Computed values

When a free pair of neutral argon and mercury atoms (lowest electronic state found, relative to the separated-atom limit) is calculated with scalar-relativistic ωB97M-V (remark: not checked against measurements), the pair interaction energy at an interatomic distance of 0.3 Å is 8342.0 eV, the pair interaction energy at an interatomic distance of 0.35 Å is 5623.7 eV, the pair interaction energy at an interatomic distance of 0.4 Å is 3902.3 eV, the pair interaction energy at an interatomic distance of 0.45 Å is 2770.2 eV, the pair interaction energy at an interatomic distance of 0.5 Å is 2016.7 eV and the pair interaction energy at an interatomic distance of 0.6 Å is 1142.9 eV.

When a free pair of neutral silver and indium atoms (lowest electronic state found, relative to the separated-atom limit) is calculated with scalar-relativistic PBE0 (remark: not checked against measurements), the pair interaction energy at an interatomic distance of 1.4 Å is 47.01 eV, the pair interaction energy at an interatomic distance of 1.5 Å is 30.12 eV, the pair interaction energy at an interatomic distance of 1.6 Å is 19.08 eV, the pair interaction energy at an interatomic distance of 1.8 Å is 6.942 eV, the pair interaction energy at an interatomic distance of 2 Å is 1.713 eV and the pair interaction energy at an interatomic distance of 2.2 Å is -0.527 eV.

We ran scalar-relativistic Hartree-Fock on a free pair of neutral helium and silicon atoms (lowest electronic state found, relative to the separated-atom limit) (remark: not checked against measurements) and found that its pair interaction energy at an interatomic distance of 2 Å is 0.350 eV, its pair interaction energy at an interatomic distance of 2.2 Å is 0.199 eV, its pair interaction energy at an interatomic distance of 2.4 Å is 0.110 eV and its pair interaction energy at an interatomic distance of 2.6 Å is 0.058 eV.

When a free pair of neutral germanium and silver atoms (lowest electronic state found, relative to the separated-atom limit) is calculated with scalar-relativistic Hartree-Fock (remark: not checked against measurements), the pair interaction energy at an interatomic distance of 0.7 Å is 699.6 eV, the pair interaction energy at an interatomic distance of 0.8 Å is 432.5 eV, the pair interaction energy at an interatomic distance of 0.9 Å is 274.3 eV, the pair interaction energy at an interatomic distance of 1 Å is 173.5 eV, the pair interaction energy at an interatomic distance of 1.1 Å is 107.4 eV and the pair interaction energy at an interatomic distance of 1.2 Å is 66.92 eV.

We ran scalar-relativistic Hartree-Fock on a free pair of neutral cadmium and iodine atoms (lowest electronic state found, relative to the separated-atom limit) (remark: not checked against measurements) and found that its pair interaction energy at an interatomic distance of 1.4 Å is 53.72 eV, its pair interaction energy at an interatomic distance of 1.5 Å is 35.95 eV, its pair interaction energy at an interatomic distance of 1.6 Å is 24.09 eV, its pair interaction energy at an interatomic distance of 1.8 Å is 10.46 eV, its pair interaction energy at an interatomic distance of 2 Å is 3.914 eV and its pair interaction energy at an interatomic distance of 2.2 Å is 0.802 eV.

We ran scalar-relativistic Hartree-Fock on a free pair of neutral manganese and silver atoms (lowest electronic state found, relative to the separated-atom limit) (remark: not checked against measurements) and found that its pair interaction energy at an interatomic distance of 0.25 Å is 11899.9 eV, its pair interaction energy at an interatomic distance of 0.3 Å is 7630.6 eV, its pair interaction energy at an interatomic distance of 0.35 Å is 5131.2 eV, its pair interaction energy at an interatomic distance of 0.4 Å is 3575.2 eV, its pair interaction energy at an interatomic distance of 0.45 Å is 2568.6 eV and its pair interaction energy at an interatomic distance of 0.5 Å is 1897.8 eV.

When a free pair of neutral iron and bromine atoms (lowest electronic state found, relative to the separated-atom limit) is calculated with scalar-relativistic Hartree-Fock (remark: not checked against measurements), the pair interaction energy at an interatomic distance of 2 Å is -1.230 eV.

When a free pair of neutral sodium and bismuth atoms (lowest electronic state found, relative to the separated-atom limit) is calculated with scalar-relativistic PBE0 (remark: not checked against measurements; lacks spin-orbit coupling, which matters here), the pair interaction energy at an interatomic distance of 2.6 Å is -0.856 eV.

We ran scalar-relativistic LDA on a free pair of neutral potassium and tin atoms (lowest electronic state found, relative to the separated-atom limit) (remark: not checked against measurements) and found that its pair interaction energy at an interatomic distance of 1.2 Å is 72.53 eV, its pair interaction energy at an interatomic distance of 1.3 Å is 49.82 eV, its pair interaction energy at an interatomic distance of 1.4 Å is 34.15 eV, its pair interaction energy at an interatomic distance of 1.5 Å is 23.40 eV, its pair interaction energy at an interatomic distance of 1.6 Å is 16.05 eV and its pair interaction energy at an interatomic distance of 1.8 Å is 7.554 eV.

We ran scalar-relativistic Hartree-Fock on a free pair of neutral gold and bismuth atoms (lowest electronic state found, relative to the separated-atom limit) (remark: not checked against measurements; lacks spin-orbit coupling, which matters here) and found that its pair interaction energy at an interatomic distance of 2 Å is 4.796 eV, its pair interaction energy at an interatomic distance of 2.2 Å is 1.282 eV and its pair interaction energy at an interatomic distance of 2.4 Å is -0.113 eV.

When a free pair of neutral helium and zirconium atoms (lowest electronic state found, relative to the separated-atom limit) is calculated with scalar-relativistic LDA (remark: not checked against measurements), the pair interaction energy at an interatomic distance of 0.7 Å is 74.17 eV, the pair interaction energy at an interatomic distance of 0.8 Å is 46.87 eV, the pair interaction energy at an interatomic distance of 0.9 Å is 30.28 eV, the pair interaction energy at an interatomic distance of 1 Å is 19.63 eV, the pair interaction energy at an interatomic distance of 1.1 Å is 12.58 eV and the pair interaction energy at an interatomic distance of 1.2 Å is 7.902 eV.

When a free pair of neutral aluminum and technetium atoms (lowest electronic state found, relative to the separated-atom limit) is calculated with scalar-relativistic r²SCAN (remark: not checked against measurements), the pair interaction energy at an interatomic distance of 0.2 Å is 10260.0 eV, the pair interaction energy at an interatomic distance of 0.25 Å is 6291.0 eV, the pair interaction energy at an interatomic distance of 0.3 Å is 4106.8 eV, the pair interaction energy at an interatomic distance of 0.35 Å is 2836.7 eV, the pair interaction energy at an interatomic distance of 0.4 Å is 2042.9 eV and the pair interaction energy at an interatomic distance of 0.45 Å is 1483.3 eV.